Within r2SCAN+rVV10 shifted to the HSE06 gap, RbBiS2 (R3m) is found to have a refractive index at long wavelengths of 2.71, an electronic permittivity of 7.35, a refractive index at 589 nm of 3.01, a birefringence at long wavelengths of 0.218, a birefringence at 589 nm of 0.328 and an onset of direct absorption at 1 per μm of 2.69 eV.
Within r2SCAN+rVV10 shifted to the HSE06 gap, Cd(BF4)Br (C2/m) is found to have a refractive index at long wavelengths of 1.61, an electronic permittivity of 2.60, a refractive index at 589 nm of 1.64, a birefringence at long wavelengths of 0.144, a birefringence at 589 nm of 0.162 and a Abbe number of 36.
RbLiDy2O4 (Cmcm) was studied in r2SCAN shifted to the HSE06 gap, where its refractive index at long wavelengths equals 1.85, its electronic permittivity equals 3.41, its refractive index at 589 nm equals 1.87, its birefringence at long wavelengths equals 0.032, its birefringence at 589 nm equals 0.036 and its Abbe number equals 43.
Ba3Al3P5 (R-3c) was studied in r2SCAN+rVV10 shifted to the HSE06 gap, where its refractive index at long wavelengths equals 2.73, its electronic permittivity equals 7.47, its refractive index at 589 nm equals 3.11, its birefringence at long wavelengths equals 0.014, its birefringence at 589 nm equals 0.048 and its onset of direct absorption at 1 per μm equals 2.26 eV.
Within r2SCAN shifted to the HSE06 gap + spin-orbit coupling, Zn3I2Cl4 (P-4m2) is found to have a refractive index at long wavelengths of 1.92, an electronic permittivity of 3.69, a refractive index at 589 nm of 1.97, a birefringence at long wavelengths of 0.004, a birefringence at 589 nm of 0.003 and an onset of direct absorption at 1 per μm of 3.47 eV.
Within r2SCAN+rVV10 shifted to the HSE06 gap, Fr2LiYBr6 (Fm-3m) is found to have a refractive index at long wavelengths of 1.82, an electronic permittivity of 3.33, a refractive index at 589 nm of 1.86, a Abbe number of 33, an onset of direct absorption at 1 per μm of 5.46 eV and a calculated onset above band gap of 0.15 eV.
C15H11Cl2NOS (P-1) was studied in r2SCAN+rVV10 shifted to the HSE06 gap, where its refractive index at long wavelengths equals 1.84, its electronic permittivity equals 3.38, its refractive index at 589 nm equals 1.89, its birefringence at long wavelengths equals 0.195, its birefringence at 589 nm equals 0.220 and its Abbe number equals 23.
C12H4Cl8CrN2 (C2/c) was studied in r2SCAN+rVV10 shifted to the HSE06 gap, where its refractive index at long wavelengths equals 2.11, its electronic permittivity equals 4.47, its refractive index at 589 nm equals 2.75, its birefringence at long wavelengths equals 0.556, its birefringence at 589 nm equals 1.257 and its onset of direct absorption at 1 per μm equals 2.16 eV.
Within r2SCAN+rVV10 shifted to the HSE06 gap, LiZnCl3 (Cmc21) is found to have a refractive index at long wavelengths of 1.73, an electronic permittivity of 2.99, a refractive index at 589 nm of 1.75, a birefringence at long wavelengths of 0.036, a birefringence at 589 nm of 0.038 and a Abbe number of 46.
Cs3Pb2MgBr9 (P-3m1) was studied in r2SCAN+rVV10 shifted to the HSE06 gap, where its refractive index at long wavelengths equals 1.96, its electronic permittivity equals 3.85, its refractive index at 589 nm equals 2.05, its birefringence at long wavelengths equals 0.001, its birefringence at 589 nm equals 0.002 and its Abbe number equals 14.
Within r2SCAN+U shifted to the HSE06 gap, Li2CrCl4 (C2/m) is found to have a refractive index at long wavelengths of 1.72, an electronic permittivity of 2.98, a refractive index at 589 nm of 1.75, a birefringence at long wavelengths of 0.050, a birefringence at 589 nm of 0.053 and a Abbe number of 40.
Within r2SCAN shifted to the HSE06 gap, Y3CuGeS7 (P63) is found to have a refractive index at long wavelengths of 2.59, an electronic permittivity of 6.70, a refractive index at 589 nm of 2.75, a birefringence at long wavelengths of 0.049, a birefringence at 589 nm of 0.070 and a Abbe number of 13.